formula  space group  experiment  theory  remark  pressure coefficient dω/dp of the highest optical phonon [cm-1/GPa]  Grüneisen parameter of the highest-frequency mode  minimum Grüneisen coefficient of vibrational modes with wavenumbers of at least 50 cm-1  K [GPa]
Tl$_3$TaS$_4$  I$\bar{4}$3m, no. 217  -  r2SCAN+rVV10  -  1.4  0.09  0.09  28
TiP$_2$  Pnma, no. 62  -  r2SCAN  -  4.0  1.28  0.6  135
LiCoAs  P4/nmm, no. 129  -  r2SCAN  In frozen waves, with the same functional and other k-points, the mode nearest to the one at 290 cm⁻¹ lies at 277, so that frequency is doubtful  14.0  2.46  0.6  61
LaY$_2$TaO$_7$  Cmcm, no. 63  -  r2SCAN  -  4.5  0.87  -0.3  166
Sn2OF2  C2/m  -  r2SCAN+rVV10  -  8.8  0.33  -0.7  24
CuCd$_2$GaTe$_4$  I$\bar{4}$2m, no. 121  -  r2SCAN+rVV10  -  6.3  1.59  -0.6  49
MgSnAsP  I2$_1$2$_1$2$_1$, no. 24  -  r2SCAN+rVV10  -  9.8  1.69  -1.8  59
pyrochlore Lu$_2$Ge$_2$O$_7$  Fd$\bar{3}$m, no. 227  -  r2SCAN  -  5.2  1.51  0.3  226
YFe$_4$Al$_8$  I4/mmm, no. 139  -  r2SCAN  -  5.3  1.62  0.9  117
Ba$_4$Ir$_3$NbO$_{12}$  R$\bar{3}$m, no. 166  -  r2SCAN  -  8.4  1.54  0.48  145
SrCr$_2$O$_4$  Pmmn, no. 59  -  r2SCAN+U  In frozen waves, with the same functional and other k-points, the mode nearest to the one at 294 cm⁻¹ lies at 282, so that frequency is doubtful; In frozen waves, with the same functional and other k-points, the mode nearest to the one at 295 cm⁻¹ lies at 282, so that frequency is doubtful  5.2  1.05  0.17  134
YAlO3  Pnma  bulk modulus 200.4 GPa  r2SCAN  -  5.5  1.56  -0.17  209
GeVO$_4$  Cmmm, no. 65  -  r2SCAN+U  -  5.2  1.63  -3.7  261
ZnAs2O4  P21/c  -  r2SCAN+rVV10  -  7.5  0.36  -0.9  39
CaMgPt  Pnma, no. 62  -  r2SCAN  -  6.2  1.57  1.0  68
NbS$_2$Cl$_2$  C2/m, no. 12  -  r2SCAN+rVV10  -  2.2  0.09  0.08  24